{"compound": "CO_Se defect in free-standing single-layer 2H-WSe₂", "method": "r²SCAN+rVV10", "remark": "such values missed their lab check", "transition level above valence band (+1/0) [eV]": -0.23, "transition level below conduction band (+1/0) [eV]": 1.93, "transition level relative to the vacuum level (+1/0) [eV]": -5.58, "transition level above valence band (0/-1) [eV]": 1.01, "transition level below conduction band (0/-1) [eV]": 0.69, "transition level relative to the vacuum level (0/-1) [eV]": -4.33}
{"compound": "ordered Ga₀.₁₂₅Al₀.₈₇₅N", "space_group": "Cm", "system": "B interstitial, ordered phase of the alloy, optimal growth conditions for incorporation, B chemical potential -1.45 eV relative to its elemental reference", "method": "r²SCAN with HSE06 band edges", "remark": "a lower state may be missing; an unsure finite-size correction; not checked against measurements", "formation energy with Fermi level at valence band top (charge +3) [eV]": -1.24, "formation energy with Fermi level at valence band top (charge -3) [eV]": 22.72}
{"compound": "hexagonal La₂O₃(0001) hydroxylated to 10.0 OH groups/nm²", "system": "surface O atom (bonded to 4 La; 3.4 Å below the adsorbate-free surface's top heavy atom) beside the adsorbed product of the step O-H* + MoO2Cl2 → O-MoO2Cl* + HCl, θ = 0.83 nm⁻²", "method": "HSE06 ΔSCF on r²SCAN+rVV10 geometries", "remark": "its lab check passed, but had no case like this; one of several forms of this termination; the surface is metastable, as it has a lower form; the product may have lower forms; a little less sure, as it converged slowly", "core-level O 1s binding energy (from the vacuum level of the adsorbate-free surface, calibrated to one measured line) [eV]": 531.41}
{"compound": "As₂Se₃", "space_group": "C2/m", "system": "S-for-Se substitution, 4i Wyckoff site, 3 As neighbours, mean distance 2.64 Å", "method": "r²SCAN+rVV10 with HSE06 band edges", "remark": "a charge may not be stable; a further charge may be stable; this method missed its lab check", "highest stable charge [e]": 0.00, "lowest stable charge [e]": -2}
{"compound": "gas-phase oxidative addition of CH₃CH₂I to RhCl(PF₃)₂ to form Rh(C₂H₅)ClI(PF₃)₂", "method": "PW6B95-D3(BJ)//ωB97X-D3(BJ)", "remark": "the same calculation in ωB97M-V missed its lab check on transition metals' reaction enthalpies", "reaction enthalpy at 298 K [kJ/mol]": -92.5}
{"compound": "NiAl", "space_group": "Pm-3m", "system": "free-standing (100) slab, 0.72 nm thick,, 5 atomic layers, Al-terminated on both sides, ordered O adlayer of 6.1 atoms/nm² on the top surface", "method": "r2SCAN", "density of states at the Fermi level (per atom of the conductor) [states/(eV atom)]": 0.519}
{"compound": "gas-phase reaction HfCl3(acac) → HfCl3 + acac", "system": "acac: acetylacetonato", "method": "a collision-limit estimate on ωB97M-V//PBE0-D3(BJ)", "remark": "not checked against measurements", "log10 of an upper bound on the high-pressure rate constant in s⁻¹ (200 °C)": -38.2, "log10 of an upper bound on the high-pressure rate constant in s⁻¹ (300 °C)": -28.0, "log10 of an upper bound on the high-pressure rate constant in s⁻¹ (400 °C)": -20.9}
{"compound": "monoclinic HfO₂", "system": "Mo-for-Hf substitution, μ_tot(q = +2) = 0 μB, μ_tot(q = +1) = 1 μB", "method": "r2SCAN", "remark": "such barriers missed their lab check, and real ones can be far lower", "Marcus capture barrier (electron capture at charge +2) [eV]": 1.62}
{"compound": "amorphous indium gallium zinc oxide with an atomic ratio of In:Ga:Zn = 1:2:1", "system": "In atom (with a share of the trapped electrons; neighbours O at 2.12, 2.16, 2.18 and 2.46 Å; nearest metal Ga at 2.67 Å; 1.44 Å from the defect) at an O vacancy (charge 0; the missing O was bonded to 1 In, 2 Ga and 1 Zn; nearest metals In at 1.4 Å, Ga at 1.8 Å, Zn at 2.5 Å, Ga at 2.5 Å and Ga at 3.5 Å)", "method": "r2SCAN", "remark": "such values missed their lab check, which had only other elements; a learned potential made the glass", "quadrupole coupling C_Q of ¹¹⁵In [MHz]": 304, "field-gradient asymmetry η": 0.68}
{"compound": "TaN", "space_group": "P-6m2", "system": "unsupported nanowire of diameter 0.46 nm with its axis along [10-10], made, 8 atoms per unit cell, composition Ta₄N₄, T = 300 K, transport along the wire axis", "method": "RPBE on rescaled r²SCAN geometries", "remark": "not checked against measurements; partly reconstructed from the ideal cut; gapped, so only thermal carriers conduct and the value is very unsure", "ballistic conductance [G₀]": 0.000, "ballistic conductance per cross-sectional area [×10¹⁵ S/m²]": 0.000, "ratio to the bulk's ballistic conductance per area": 0.0005, "ratio to the bulk's conductivity (at the same constant relaxation time)": 0.0001}
{"compound": "gaseous Hf(EtCp)⁺", "system": "singlet, cation of: (ethylcyclopentadienyl)hafnium", "method": "ωB97X-D3(BJ)", "remark": "a ground state's spin is unsure", "shortest Hf-C distance (center to ligand) [Å]": 2.395, "longest Hf-C distance (center to ligand) [Å]": 2.447}
{"compound": "amorphous InGaZnO4", "system": "96 O atoms, defect-free, quenched sample 6", "method": "r²SCAN with semicore states", "remark": "such values missed their lab check; a learned potential made the glass", "mean size of the quadrupole coupling C_Q of ¹⁷O (over all) [MHz]": 3.27, "mean size of the quadrupole coupling C_Q of ¹⁷O (over the 34 bonded to 3 metals) [MHz]": 4.63, "mean size of the quadrupole coupling C_Q of ¹⁷O (over the 59 bonded to 4 metals) [MHz]": 2.57, "mean size of the quadrupole coupling C_Q of ¹⁷O (over the 3 bonded to 5 metals) [MHz]": 1.75}